First-principles data

Within HSE06-D3//r2SCAN+rVV10, AlMe3 adsorbed on bare amorphous Al2O3 (coverage 0.90 per nm², reacted: split into AlC2H6 (on Al and O) and CH3 (on Al), 1 Al-C bond opened) (remark: not checked against measurements; one small patch, and a learned potential made the glass; counts from the monomer, though the vapour can be largely dimers; other products may be lower) is found to have an energy change on reactive adsorption of the gas-phase molecule (negative if exothermic) of -3.21 eV.

AlMe2(OiPr) adsorbed on bare Si(100), with buckled dimers (p(2×2)) (coverage 0.85 per nm², reacted: split into AlC4H10O (on Si) and CH3 (on Si), 1 Al-C bond opened) was studied in RPBE-D3//r2SCAN+rVV10 (remark: the same calculation in r2SCAN+rVV10 missed its lab check; counts from the monomer, though the vapour can be largely dimers; other products may be lower), where its energy change on reactive adsorption of the gas-phase molecule (negative if exothermic) equals -2.93 eV.

MeCHO adsorbed on α-cristobalite SiO2(101) with 2.4 OSiMe3 and 2.4 OH per nm² (coverage 0.61 per nm², reacted: C3H7O (with CH3 from the surface, on Si)) was studied in HSE06-D3//r2SCAN+rVV10 (remark: not checked against measurements; one of several forms of this termination; other products may be lower), where its energy change on reactive adsorption of the gas-phase molecule (negative if exothermic) equals -1.93 eV.

Within ωB97M-V//r2SCAN+rVV10, atomic O adsorbed on aminated monoclinic HfO2(001), with 3.8 bridging NH2 and 3.8 bridging OH per nm² (coverage 0.95 per nm², reacted: NOH2 (with NH2 from the surface, on Hf)) (remark: not checked against measurements; the surface is metastable, as it has a lower form; other products may be lower) is found to have an energy change on reactive adsorption of the gas-phase molecule (negative if exothermic) of -3.37 eV.

ZnEt2 adsorbed on hydroxylated wurtzite ZnO(0001), with 5.6 bridging OH per nm² (coverage 0.92 per nm², reacted: split into ZnC2H5 (on O) and C2H5 (on Zn), 1 Zn-C bond opened) was studied in ωB97M-V//r2SCAN+rVV10 (remark: not checked against measurements; the slab has an unscreened polarization field; other products may be lower), where its energy change on reactive adsorption of the gas-phase molecule (negative if exothermic) equals -1.85 eV.

Within RPBE-D3//r2SCAN+rVV10, InMe3 adsorbed on bare rutile TiO2(110) (coverage 0.87 per nm², reacted: split into InC2H6 (on O) and CH3 (on O), 1 In-C bond opened) (remark: not checked against measurements; electrons probably enter the slab's conduction band, so it's sensitive to the cell and method; depends on the slab's thickness; other products may be lower) is found to have an energy change on reactive adsorption of the gas-phase molecule (negative if exothermic) of -1.34 eV.

SiH₂I₂ on the bare tungsten (110) surface (coverage 0.88 per nm², reacted: split into SiH2 (on W) and 2 × I (on W), 2 I-Si bonds opened) was studied in vdW-DF2 (remark: the same calculation in r2SCAN+rVV10 missed its lab check; other products may be lower), where its energy change on reactive adsorption of the gas-phase molecule (negative if exothermic) equals -3.81 eV.